Computed values

* GdOF [R-3m]: r2SCAN calculated direct band gap 4.88 eV
* RbNiCl3 [P6_3/mmc]: r2SCAN+U calculated direct band gap 3.38 eV
* Ga4V2O9 [P-3c1]: r2SCAN+U calculated direct band gap 1.03 eV
* Sr2Bi2O2Se3 [C2/m]: r2SCAN calculated direct band gap 1.55 eV, calculated fundamental gap including spin–orbit effects 1.03 eV